{"compound": "tetragonal MgZnO2", "space_group": "P-4m2, no. 115", "system": "biaxially strained by -2% in the (100) plane", "method": "PBE+rVV10L", "volume [Å^3/atom]": 11.9}
{"compound": "orthorhombic B3P2N", "space_group": "Imm2, no. 44", "method": "mBJ", "electron effective mass [m0]": 0.41}
{"compound": "CsRbI2", "space_group": "P4/mmm", "method": "PET-OMAD-S (machine-learned potential)", "isotropic aggregate V_S [km s⁻¹]": 1.083, "Θ_D (elastic) [K]": 96.39}
{"compound": "trigonal BAl2As3", "space_group": "P3m1, no. 156", "method": "PBE+D3(BJ)", "calculated minimum vertical band gap [eV]": 0.429}